Computed values

formula; symmetry; case; functional; remark; result
gas-phase dissociative electron attachment e⁻ + TiMeCl2 → TiMeCl + Cl⁻; -; -; CCSD(T)//ωB97X-D3(BJ); not checked against measurements; thermochemical threshold at 0 K 1.38 eV
Al-terminated θ-CuAl2(100) under a thin melt-quenched SiO2 layer; -; layer areal density 39 atoms nm⁻², mean over 2 realizations, cleaved with the outermost plane 1.09 Å above the underlying (Al) plane, surface cell of 115 Å²; r2SCAN meta-GGA; "a learned potential made the layer; the bare face reconstructs in this cell"; "mean Al-O bond length between added atoms and substrate 1.83 Å; mean Al-Si bond length between added atoms and substrate 2.58 Å"
SrIrIn4; Pmma; structure optimized with r2SCAN, axes chosen so that a > c > b; r2SCAN+SOC + Boltzmann transport with a constant mean free path; the same calculation in r2SCAN missed its lab check; "weak-field ordinary Hall coefficient at 295 K with the magnetic field along the a axis 8.65 ×10⁻¹⁰ m³/C; ordinary Hall coefficient R0 at 295 K in a weak field parallel to b (negative for electron-like carriers) 2.54 ×10⁻¹⁰ m³/C; low-field ordinary RH (295 K, H ∥ c) 7.58 ×10⁻¹⁰ m³/C; direction-averaged ordinary low-field Hall coefficient RH at 295 K (negative for electrons) 6.26 ×10⁻¹⁰ m³/C"
single gas-phase pair of neutral Sc and La atoms; -; collision: head-on, energy: CM frame, electronic state: lowest found; scalar-relativistic ωB97M-V; not checked against measurements; "minimum interatomic separation R_min in a collision at 1000 eV 0.609 Å; minimum interatomic separation R_min in a collision at 3000 eV 0.4285 Å"
the gas-phase dissociation FeBr(CO)2 → Fe(CO)2 + Br; -; -; ωB97M-V//ωB97X-D3(BJ); "not checked against measurements; the double hybrid and the other functionals disagree; a ground state's spin is unsure"; BDE at 0 K 3.66 eV
reaction Ru(tmm)(CO)3* → Ru(tmm)(CO)2* + CO* on Ru(0001) precovered with 7.5 NH per nm²; -; 1.59 nm² cell, tmm: trimethylenemethane; rev-vdW-DF2; "the barrier may be too high, as the path starts above the reactants' lowest state; an earlier saddle may be higher"; "dTS(Ru-C), breaking bond 2.88 Å; transition-state imaginary-mode wavenumber with immobile slab atoms, sign dropped 83 cm-1; transition-state net Bader charge of the adsorbate -0.99 e; ZPVE correction to the forward barrier height 0.00 eV"
gas-phase dissociative ionization e⁻ + SiH2(OMe)2 → SiH2(OMe)⁺ + OCH3 + 2 e⁻; -; -; PBE0-D3(BJ)//ωB97X-D3(BJ); not checked against measurements; thermochemical threshold at 0 K 11.84 eV
Lu6Ni2Ga; Immm; r2SCAN-optimized geometry with lattice parameters a < b < c; r2SCAN + Boltzmann transport with a constant mean free path; not checked against measurements; "orbital magnetoresistance with the field perpendicular to the current (three-axis average, field × mean free path = 100 T nm) 4.4 %; orbital magnetoresistance with the field perpendicular to the current (three-axis average, field × mean free path = 1000 T nm) 100 %; orbital contribution to the longitudinal magnetoresistance at Bλ = 100 T nm, averaged over x, y and z 2.2 %; orbital contribution to the longitudinal magnetoresistance at Bλ = 1000 T nm, averaged over x, y and z 34 %"
CF3C(O)CC(O)O on Cu(111); -; -; r2SCAN+rVV10//rev-vdW-DF2; the same calculation in rev-vdW-DF2 missed its lab check; formation energy relative to H2O(g), CH4(g), HF(g) and H2(g) 8.53 eV
gas-phase reaction BCl2(hfac) → BCl2 + hfac; -; hfac: hexafluoroacetylacetonato; a collision-limit estimate on PBE0-D3(BJ); not checked against measurements; "log₁₀ of the upper-bound high-pressure-limit rate coefficient in s⁻¹ at 200 °C -36.8; log₁₀ of the upper-bound high-pressure-limit rate coefficient in s⁻¹ at 300 °C -26.7; log₁₀ of the upper-bound high-pressure-limit rate coefficient in s⁻¹ at 400 °C -19.5"
O_i in a-Ga-Zn-O (Ga:Zn = 5:1); -; charge 0, as a peroxide ion, with O bonded to Zn at 2.05 Å, Ga at 2.11 Å, Ga at 2.34 Å, and O bonded to Ga at 1.83 Å; r2SCAN meta-GGA; a learned potential made the glass; "interatomic distance in the O–O bond 1.465 Å; harmonic wavenumber of the highest localised defect vibration (host immobilised) 943 cm-1; average Bader effective charge of the O in question -0.71 e"
MgCl2(10-14) surface; -; top Mg atom (originally bonded to 5 Cl) carrying 2 NMe2 (the surface has 2 Cl fewer), 1.56 nm^2 surface supercell; r2SCAN+rVV10; -; "Mg Bader charge 1.72 e; total ligand charge by Bader partitioning -1.67 e; outward displacement of the Mg atom 0.29 Å; shortest bond distance from the Mg atom to the surface 2.49 Å; Nb(Mg–surface), remaining 3"
atomic oxygen on the aluminum-terminated (111) facet of NiAl in the CsCl structure (one adatom per cell); -; A = 128 Å² per surface cell; LAK + Boltzmann transport; the same calculation in r2SCAN missed its lab check on pure metals; "diffuse scattering fraction 1 - p (0 for specular scattering) 0.802; surface-scattering contribution to the resistivity–thickness product per surface, thick-film limit 12.72 μΩ cm nm; diffuse electron scattering cross section per defect 3.0 Å²; added resistivity × thickness versus the clean surface, scaled to one defect per nm² 0.48 μΩ cm nm"
cleavage of hydrogen from surface-bound SiHBr3, with SiBr3 and H both staying adsorbed, on Mo3Si(110) terminated by silicon; -; -; rev-vdW-DF2; "the barrier may be too low, as DFT didn't follow the whole path; it probably has a faster way to split"; "dTS(Si-H), breaking bond 1.73 Å; transition-state imaginary-mode wavenumber with immobile slab atoms, sign dropped 105 cm-1; transition-state net Bader charge of the adsorbate -0.53 e; ZPVE correction to the forward barrier height -0.09 eV"
loss of H⁺ and H2O from [Pb(H2PO4)(H2O)4]⁺ to give [Pb(HPO4)(H2O)3] in water; -; ligand, in any protonation state: phosphate; ωB97M-V/C-PCM//B3LYP-D4 with no outer waters and a literature proton hydration energy; the same calculation in ωB97M-V/SMD missed its lab check; acid ionization constant (pK_a) at 25 °C 3.0
gaseous CuBr; -; name: copper monobromide; ωB97M-V without VV10//ωB97X-D3(BJ); not checked against measurements; mean electronic polarisability at zero frequency 6.89 Å^3
tungstenite (tungsten(IV) sulfide); P63/mmc; Ge substituting for W (Ge_W); DD-RSH-CAM; -; "(0/-) CTL above the VBM 0.30 eV; (0/-) CTL below the CBM 1.32 eV; (-/2-) CTL above the VBM 0.92 eV; (-/2-) CTL below the CBM 0.70 eV"
wurtzite ZnO with Mg on 16.7% of the cation sites; -; (0001) film at -1% biaxial strain, one quasi-random Zn40Mg8O48 cell; DFT-LDA; not checked against measurements; square of the thickness-mode electromechanical coupling factor kt 7.3 %
*CH3C(CH3)NC → *CH3C(CH2)NC + *H on the Ni/Si-terminated NiSi(111) facet; -; -; optB88-vdW//rev-vdW-DF2; the same calculation in rev-vdW-DF2 missed its lab check; activation energy (Ea) relative to the adsorbed reactant state 1.46 eV
phosphosilicate glass with one P to eight Si (modelled as Si32P4O74); -; one N2 molecule, at one cell's bottleneck, in a ring of 6 Si, 1 P and 7 O atoms, centred 1.99 Å from the nearest atom of the undisturbed glass, closest contact N to O 2.55 Å, at the transition state; r2SCAN+rVV10; the glass is a bond-switching model; "overall charge on the molecule by Bader partitioning -0.02 e; length of the intramolecular bond (r_intra) 1.112 Å; maximum atomic displacement of the glass 0.69 Å; deformation energy of the glass 0.63 eV"
PdBi2; I4/mmm; crystal structure from r2SCAN; r2SCAN meta-GGA; "without dispersion, so weakly bound layers or chains may lie too far apart; the lattice has imaginary phonons at 295 K in one or more functionals"; vF (Fermi-surface average) 10.0 ×10⁵ m/s
rutile TiO2 with 2 Ti replaced by Al and 1 oxygen vacancy in a supercell of 8 formula units; -; (001) layer lattice-matched by strain to RuO2, lowest in energy of the arrangements tried, Cm space group, parent rutile cell axes with a ≤ b; DFT (PBEsol); not checked against measurements; "lattice constant a 4.467 Å; lattice parameter b 4.467 Å; unit cell parameter c 2.986 Å; volume per formula unit 29.77 Å^3; largest departure of a unit-cell angle from 90° 1.9 degrees"
silanol-terminated alpha-quartz SiO2 (0001) surface, 9.7 OH nm⁻², all geminal; -; etch step (*O)2SiF2 + H2O(g) → (*O)SiF2(OH) + *OH (H2O breaking the Si-O back bond), 1.44 nm^2 surface supercell; HSE06-D3(BJ)//r2SCAN+rVV10; r2SCAN+rVV10 missed its lab check on barriers; "intrinsic barrier from the adsorbed state 1.48 eV; energy of the TS referenced to the separated reactants 0.80 eV; activation energy of the reverse reaction 1.03 eV"
single Mn atom on S-deficient freestanding monolayer 1H-WS2, one S atom removed from the top surface; -; -; RPBE on r2SCAN+rVV10 geometries; the same calculation in r2SCAN+rVV10 missed its lab check; "adsorption energy at the most stable site, relative to the isolated atom (positive = bound) 2.59 eV; ETS (through-sheet penetration, free atom = 0) 2.41 eV; energy at the most stable site relative to an adatom on the pristine sheet -2.64 eV; energy change from an adatom on the pristine sheet to the transition state for crossing the sheet 2.36 eV"